When the Σ3(111) GB in Cu with a vacancy at the large-volume site and S substituting for Cu at the small-volume site, in a 3× supercell is calculated with r2SCAN (CP2K, on a learned potential's structure), the specific GB resistivity γ is 0.9831 fΩ m².
We ran LDA (CP2K, on a learned potential's structure) on a Σ5(210) GB in Mo and found that its specific GB resistivity γ is 0.8617 fΩ m².
We ran r2SCAN (CP2K, on a learned potential's structure, mesh ang: 40, transmission mesh ang: 240) on a (101̄1) GB in Ru with S inserted in interstice 2 and found that its specific GB resistivity γ is 0.6896 fΩ m².
When a Σ3(112) boundary in tungsten containing an interstitial boron impurity at site 1 is calculated with r2SCAN (our DFT code, on a learned potential's structure), the specific GB resistivity γ is 1.239 fΩ m².